{"compound": "MoOI2* → MoI2* + O* on Mo(110)", "method": "harmonic transition-state theory on rev-vdW-DF2", "remark": "this method missed its lab check on barriers; the saddle has no imaginary mode on a rigid slab", "log10(k_1/s⁻¹), forward step, T = 200 °C": 11.1, "log10(k_1/s⁻¹), forward step, T = 300 °C": 11.4, "log10(k_1/s⁻¹), forward step, T = 400 °C": 11.5}
{"compound": "C2H5* → C2H4* + H* on Cu(111)", "method": "harmonic transition-state theory on optB88-vdW//rev-vdW-DF2", "remark": "the same calculation in rev-vdW-DF2 missed its lab check on barriers", "log10(k_1/s⁻¹), forward step, T = 200 °C": 5.4, "log10(k_1/s⁻¹), forward step, T = 300 °C": 6.7, "log10(k_1/s⁻¹), forward step, T = 400 °C": 7.6, "log₁₀(k_−1/s⁻¹), reverse step, per site with θ = 1 for each reacting adsorbate, T = 300 °C": 6.9}
{"compound": "the reaction NHN* → NH* + N* on Ru(10-15)", "method": "harmonic transition-state theory on optB88-vdW//rev-vdW-DF2", "remark": "the same calculation in rev-vdW-DF2 missed its lab check on barriers", "log10(k_1/s⁻¹), forward step, T = 200 °C": 10.4, "log10(k_1/s⁻¹), forward step, T = 300 °C": 10.9, "log10(k_1/s⁻¹), forward step, T = 400 °C": 11.2, "log₁₀(k_−1/s⁻¹), reverse step, per site with θ = 1 for each reacting adsorbate, T = 300 °C": -0.5}
{"compound": "elementary step Ir(cyclo[CCHCHCHCH])(CO)2(ads) → Ir(CO)2(ads) + cyclo[CCHCHCHCH](ads) on the Ir(211) surface", "method": "harmonic transition-state theory on rev-vdW-DF2", "remark": "this method missed its lab check on barriers; no saddle, and the path may rise further", "log10(k_1/s⁻¹), forward step, T = 200 °C": 7.4, "log10(k_1/s⁻¹), forward step, T = 300 °C": 8.3, "log10(k_1/s⁻¹), forward step, T = 400 °C": 8.9, "log₁₀(k_−1/s⁻¹), reverse step, per site with θ = 1 for each reacting adsorbate, T = 300 °C": 8.4}
{"compound": "reaction SiCl2CH3* → CH3* + SiCl2* on Ni-terminated δ-Ni2Si(100) (axes b < a < c)", "method": "harmonic transition-state theory on rev-vdW-DF2", "remark": "this method missed its lab check on barriers", "log10(k_1/s⁻¹), forward step, T = 200 °C": 4.1, "log10(k_1/s⁻¹), forward step, T = 300 °C": 5.5, "log10(k_1/s⁻¹), forward step, T = 400 °C": 6.6, "log₁₀(k_−1/s⁻¹), reverse step, per site with θ = 1 for each reacting adsorbate, T = 300 °C": 10.1}
{"compound": "decomposition of adsorbed HCl to Cl and H adatoms on the Si-terminated (10-11) face of hexagonal-phase MoSi2", "method": "harmonic transition-state theory on rev-vdW-DF2", "remark": "this method missed its lab check on barriers", "log10(k_1/s⁻¹), forward step, T = 200 °C": 10.1, "log10(k_1/s⁻¹), forward step, T = 300 °C": 10.4, "log10(k_1/s⁻¹), forward step, T = 400 °C": 10.5, "log₁₀(k_−1/s⁻¹), reverse step, per site with θ = 1 for each reacting adsorbate, T = 300 °C": -1.0, "log10 of the reactive sticking probability at 300 °C": -1.5}
{"compound": "elementary step SiH2CH3* → SiHCH3* + H* on the Si-terminated (011) surface of MnP-type RhSi (axes b < a < c)", "method": "harmonic transition-state theory on optB88-vdW//rev-vdW-DF2", "remark": "the same calculation in rev-vdW-DF2 missed its lab check on barriers", "log10(k_1/s⁻¹), forward step, T = 200 °C": 11.3, "log10(k_1/s⁻¹), forward step, T = 300 °C": 11.6, "log10(k_1/s⁻¹), forward step, T = 400 °C": 11.8, "log₁₀(k_−1/s⁻¹), reverse step, per site with θ = 1 for each reacting adsorbate, T = 300 °C": 10.1}
{"compound": "CH3CH2CHC* → CH2CH2CHC* + H* on Rh(211)", "method": "harmonic transition-state theory on rev-vdW-DF2", "remark": "this method missed its lab check on barriers", "log10(k_1/s⁻¹), forward step, T = 200 °C": 7.4, "log10(k_1/s⁻¹), forward step, T = 300 °C": 8.3, "log10(k_1/s⁻¹), forward step, T = 400 °C": 8.8, "log₁₀(k_−1/s⁻¹), reverse step, per site with θ = 1 for each reacting adsorbate, T = 300 °C": 7.2}
{"compound": "the reaction Ni(tmeda)Cl* → Ni(tmeda)* + Cl* on Al/Ni-terminated NiAl(110)", "system": "tmeda: tetramethylethylenediamine", "method": "harmonic transition-state theory on r2SCAN+rVV10//rev-vdW-DF2", "remark": "the same calculation in rev-vdW-DF2 missed its lab check on barriers; no saddle, as the path falls straight to the products", "log10(k_1/s⁻¹), forward step, T = 200 °C": 11.0, "log10(k_1/s⁻¹), forward step, T = 300 °C": 11.3, "log10(k_1/s⁻¹), forward step, T = 400 °C": 11.5, "log₁₀(k_−1/s⁻¹), reverse step, per site with θ = 1 for each reacting adsorbate, T = 300 °C": 10.9}
{"compound": "the reaction Ti(N(CH3)2)3(NH2)(Cp)* → Ti(N(CH3)2)2(NH2)(Cp)* + N(CH3)2* on N/Ti-terminated TiN(100)", "method": "harmonic transition-state theory on optB88-vdW//rev-vdW-DF2", "remark": "the same calculation in rev-vdW-DF2 missed its lab check on barriers", "log10(k_1/s⁻¹), forward step, T = 200 °C": 10.2, "log10(k_1/s⁻¹), forward step, T = 300 °C": 11.1, "log10(k_1/s⁻¹), forward step, T = 400 °C": 11.8, "log₁₀(k_−1/s⁻¹), reverse step, per site with θ = 1 for each reacting adsorbate, T = 300 °C": -2.0}
{"compound": "the reaction CH3C(CH2)N* + O* → CH3C(CH)N* + OH* on Co(0001)", "method": "harmonic transition-state theory on optB88-vdW//rev-vdW-DF2", "remark": "the same calculation in rev-vdW-DF2 missed its lab check on barriers", "log10 k_fwd (s⁻¹ per site, unit coverages) at 200 °C": 1.7, "log10 k_fwd (s⁻¹ per site, unit coverages) at 300 °C": 3.8, "log10 k_fwd (s⁻¹ per site, unit coverages) at 400 °C": 5.2, "log₁₀(k_−1/s⁻¹), reverse step, per site with θ = 1 for each reacting adsorbate, T = 300 °C": 5.9}
{"compound": "MoO(NH3)* dissociation to Mo(NH3)* and O* on the Mo/N termination of β-Mo2N(001)", "method": "harmonic transition-state theory on optB88-vdW//rev-vdW-DF2", "remark": "the same calculation in rev-vdW-DF2 missed its lab check on barriers", "log10(k_1/s⁻¹), forward step, T = 200 °C": 0.7, "log10(k_1/s⁻¹), forward step, T = 300 °C": 2.9, "log10(k_1/s⁻¹), forward step, T = 400 °C": 4.5, "log₁₀(k_−1/s⁻¹), reverse step, per site with θ = 1 for each reacting adsorbate, T = 300 °C": 9.1}
{"compound": "H atom transfer from adsorbed CH3CH(CH3)C(CH3)CH3 to the Al-terminated RuAl(100) surface, leaving CH3C(CH3)C(CH3)CH3*", "method": "harmonic transition-state theory on rev-vdW-DF2", "remark": "this method missed its lab check on barriers", "log10(k_1/s⁻¹), forward step, T = 200 °C": 3.6, "log10(k_1/s⁻¹), forward step, T = 300 °C": 5.3, "log10(k_1/s⁻¹), forward step, T = 400 °C": 6.5, "log₁₀(k_−1/s⁻¹), reverse step, per site with θ = 1 for each reacting adsorbate, T = 300 °C": 8.4}
{"compound": "reaction CuCl* → Cu* + Cl* on Al-terminated θ-CuAl2(001) precovered with 6.8 CH3 per nm²", "system": "1.46 nm² surface supercell", "method": "harmonic transition-state theory on optB88-vdW//rev-vdW-DF2", "remark": "the same calculation in rev-vdW-DF2 missed its lab check on clean surfaces' barriers; the surface itself rearranges; the layer rearranges into a higher form than its reference, and a lower one may exist; an adsorbed state may be short-lived; the saddle has no imaginary mode on a rigid slab", "log10(k_1/s⁻¹), forward step, T = 200 °C": 6.5, "log10(k_1/s⁻¹), forward step, T = 300 °C": 7.4, "log10(k_1/s⁻¹), forward step, T = 400 °C": 8.1}
{"compound": "reaction SiHCl2* → SiHCl* + Cl* on Ru/Si-terminated CsCl-type RuSi(110)", "method": "harmonic transition-state theory on rev-vdW-DF2", "remark": "this method missed its lab check on barriers", "log10(k_1/s⁻¹), forward step, T = 200 °C": 5.2, "log10(k_1/s⁻¹), forward step, T = 300 °C": 6.5, "log10(k_1/s⁻¹), forward step, T = 400 °C": 7.5, "log₁₀(k_−1/s⁻¹), reverse step, per site with θ = 1 for each reacting adsorbate, T = 300 °C": 10.8}
{"compound": "CHCHCH* → C2H2* + CH* on Si-terminated TaSi2(10-12)", "method": "harmonic transition-state theory on RPBE//rev-vdW-DF2", "remark": "the surface itself rearranges", "log10(k_1/s⁻¹), forward step, T = 200 °C": 2.1, "log10(k_1/s⁻¹), forward step, T = 300 °C": 4.0, "log10(k_1/s⁻¹), forward step, T = 400 °C": 5.4, "log₁₀(k_−1/s⁻¹), reverse step, per site with θ = 1 for each reacting adsorbate, T = 300 °C": 6.3}